CdHg₃STe₃ in Amm2, silver substitutional on cadmium, 1 in 4 | PET-OMat-S (machine-learned potential) | substitution energy: 0.88 eV
La₅NS₄(11-20) surface in R-3m, 7.9 Å film | HISS | work function: 2.07 eV
Pb₂HfRuO₆ in I4/m, neutral vacant lead site, 30-atom cell | r²SCAN+rVV10 | density of states within about 0.4 eV of the Fermi level: 0.164 states/eV per atom | spin polarisation near the Fermi level: -97.50 % | net spin moment of the cell: 8 μB | largest spin moment on one atom: 1.591 μB
Cd₃S₂Te(10-10) surface in P6₃mc, 3.7 Å film | HSE06 hybrid DFT | surface energy: 0.21 J/m2
BaMg₂Au₄Zn in R-3m, aluminum substitutional on magnesium, 12.5% Al | vdW-DF3-opt2 | density of states within about 0.4 eV of the Fermi level: 0.388 states/eV per atom
La₂Ir₃CoSi₄ in P-4m2, zirconium substitutional on lanthanum, 1 in 6 | r2SCAN meta-GGA | lattice constant a: 4.063 Å | lattice constant c: 10.21 Å | mean distance from the doped site to its 16 nearest neighbours: 3.157 Å | change in volume per atom: -2.569 %
NiFe, (110)-oriented film, about 9 Å thick ({100} on the underlying cubic axes), with Co for the outermost Fe | vdW-DF-cx | net magnetic moment: 1.47 μB/atom
Hf₂Co₆B(111) surface in Fm-3m, 17.2 Å film | r2SCAN meta-GGA | work function: 4.74 eV